{"compound": "AgBi2O3F", "space_group": "P21/m", "system": "(010) surface, 7.1 Å film", "method": "DFT (PBEsol)", "electron affinity [eV]": 2.93}
{"compound": "AgCrO3F", "space_group": "C2/m", "system": "sheet, 2 layers", "method": "HSE06+D3", "electron affinity [eV]": 5.56}
{"compound": "vacancy-ordered double perovskite Rb2HfCl6", "space_group": "Fm-3m", "system": "(111) surface, 5.8 Å film", "method": "HSE06 hybrid DFT", "electron affinity [eV]": 2.19}
{"compound": "BaCuPS4", "space_group": "I-4", "system": "(100) surface, 13.5 Å film", "method": "HSE06 hybrid DFT", "electron affinity [eV]": 2.28}
{"compound": "Mo2S2SeTe", "space_group": "Cm, #8", "system": "2D sheet, 2-layer", "method": "r²SCAN+D3(BJ)", "remark": "doubtful", "electron affinity [eV]": 4.93}
{"compound": "CaPS3", "system": "neutral missing Ca atom (VCa) in a sheet, simulation box of 40 atoms", "method": "DFT (PBEsol)", "electron affinity [eV]": 6.59}
{"compound": "Ba2ThS6", "space_group": "P42/nmc", "system": "(100) surface, 8.2 Å film", "method": "HISS", "electron affinity [eV]": 2.97}
{"compound": "SrMg2P2", "space_group": "P-3m1, #164", "system": "(11-20) facet, 8.6 Å thick", "method": "HSE06 hybrid DFT", "electron affinity [eV]": 2.44}
{"compound": "W2RuSe4", "space_group": "P-1", "system": "(001) surface, 13.4 Å film", "method": "HSE06 hybrid DFT", "electron affinity [eV]": 4.42}
{"compound": "CsCNSe", "space_group": "Pnma, #62", "system": "(010) facet, 9.5 Å thick", "method": "HSE12", "electron affinity [eV]": 0.93}
{"compound": "RbAgF2", "space_group": "R-3m", "system": "(11-20) surface, 12.3 Å film", "method": "HSE06 hybrid DFT", "electron affinity [eV]": 1.75}
{"compound": "LuScO3 (lutetium scandate)", "space_group": "P63/mmc, #194", "system": "(11-20) facet, 3.5 Å thick", "method": "HSE06 hybrid DFT", "electron affinity [eV]": 1.87}
{"compound": "ZrMoSe4", "system": "sheet", "method": "DFT (PBEsol)", "electron affinity [eV]": 5.53}
{"compound": "ordered Mg0.5Cd0.5S", "space_group": "Pna21, #33", "system": "(100) facet, 3.5 Å thick", "method": "MS-PBEl", "electron affinity [eV]": 2.82}
{"compound": "Ba2Sn3O8", "space_group": "C2/m, #12", "system": "(110) facet, 17.1 Å thick", "method": "HSE06 hybrid DFT", "electron affinity [eV]": 2.27}
{"compound": "SrVZnF6", "space_group": "P312, #149", "system": "(11-20) facet, 5.4 Å thick", "method": "HISS", "electron affinity [eV]": 1.98}